First-principles data

revPBE run on cubic Fe3Co in Pm-3m, no. 221 (remark: doubtful) finished: mean carrier speed at the Fermi energy = 2.292 10⁵ m/s
HSEsol run on hafnium disulfide, atomically thin sheet finished: theoretical minimum vertical band gap = 2.932 eV
LDA run on α-chromia, biaxially strained by +1% in the (0001) plane finished: magnetic moment = 0.00 μB/atom
PBE+D3(BJ) run on orthorhombic In2GaP3 in Imm2, no. 44 finished: theoretical VBM–CBM gap = 0.91 eV
PBE run on MgSn2Zn5Te8 in P3m1 finished: me* = 0.64 m₀
Stillinger-Weber (force field) run on WMoSe4, atomically thin sheet, uniaxial strain εxx = +0.75%, x ∥ shortest lattice vector finished: strain energy per atom = 0.614 meV atom⁻¹, uniaxial membrane stress (negative in compression) = 0.844 N/m
AM05 run on orthorhombic MnPBr in Pca21, no. 29, FM state finished: electronic DOS in a window of about ±0.4 eV centered on the Fermi energy = 0.805 states/eV per atom, spin polarisation in the vicinity of the Fermi level = -77.45 %, largest local spin magnetic moment μ_spin = 1.132 μB
r²SCAN run on trigonal Ta3Nb3C2P4 in P-3m1, no. 164 finished: volume = 14.6 Å3/atom
PBE run on orthorhombic Sr2TiHfO6 in Amm2, no. 38, biaxially strained by +2% in the (001) plane, cell otherwise fixed finished: average nearest-neighbor distance = 2.097 Å, d_min(Sr–first shell) = 2.657 Å, maximum first-shell Sr–neighbour separation r_max = 3.163 Å
LDA (VWN) run on monoclinic TiTa5Pt6 in P2/m, no. 10, under an applied pressure of 12 GPa finished: electronic DOS in a window of about ±0.4 eV centered on the Fermi energy = 0.609 states/eV per atom
PBE+D3 run on trigonal MgZnO2 in P3m1, no. 156, biaxially strained by +1% in the (10-10) plane finished: me* = 0.25 m₀
PBE+D3(BJ) run on Si2CGe in P-4m2, +1% biaxial strain in the (001) plane finished: theoretical VBM–CBM gap = 0.00 eV
MACE-MPA-0 (machine-learned potential) run on rhombohedral NbV2MoS6 in R3, no. 146, biaxially strained by +1.5% in the (0001) plane, cell otherwise fixed finished: strain energy per atom = 3.241 meV atom⁻¹, average in-plane stress (σxx + σyy)/2 (tensile > 0) = 1.931 GPa
PBEsol run on tetragonal SrFePb2S6 in I-42m, no. 121 (remark: doubtful) finished: formation energy from the elements = -0.25 eV/atom
PBE run on rhombohedral MgCdZn2O4 in R3m, no. 160 finished: me* = 0.16 m₀
MACE-MPA-0 (machine-learned potential) run on Be5ZnO6 in Cm finished: wavenumber of the lowest-lying optical phonon at the Brillouin zone centre (negative if imaginary) = 133.8 1/cm
PBEsol run on YSc2InN4 in I-4m2 finished: C13 = 113.9 GPa, C33 = 344.1 GPa, C44 = 134.8 GPa, polycrystalline Poisson's ratio ν (Hill average) = 0.227, longitudinal sound velocity vl (polycrystalline) = 7.782 km s⁻¹, isotropic aggregate VS = 4.626 km s⁻¹
r²SCAN run on cubic Na2InSn in F-43m, no. 216 finished: volume = 26.1 Å3/atom
PBE run on trigonal AgInAu2Sn in P3m1, no. 156 finished: unit-cell parameter a = 4.616 Å, lattice parameter c = 6.120 Å, ρ_calc = 10.81 g/cc, average nearest-neighbor distance = 2.813 Å, d_min(Au–first shell) = 2.780 Å, maximum first-shell Au–neighbour separation r_max = 3.481 Å
r²SCAN run on cubic Ti3Cu in Pm-3n, no. 223, at the lattice parameters of Ti3Au (remark: doubtful: the average over energy may be far from the value at the Fermi level itself, and can even change the other way) finished: electronic DOS in a window of about ±0.2 eV centered on the Fermi energy = 1.211 states/eV per atom
LDA run on trigonal Ga2AlB3N6 in P3m1, no. 156 finished: volume = 9.7 Å3/atom
PBEsol run on As3Se2S in P-3m1, at 10 GPa finished: ΔV/V0 = -11.02 %
LDA run on trigonal Fe2Ni in P-3m1, no. 164 (remark: doubtful: it includes the strain energy of another functional's geometry) finished: formation energy from the elements = 0.13 eV/atom
PBEsol run on orthorhombic La3FeAl2O9 in Cmmm, no. 65, biaxially strained by +3% in the (001) plane finished: unit-cell parameter a = 5.522 Å, b = 16.57 Å, lattice parameter c = 3.724 Å, ρ_calc = 6.536 g/cc, average nearest-neighbor distance = 2.050 Å, d_min(Fe–first shell) = 1.862 Å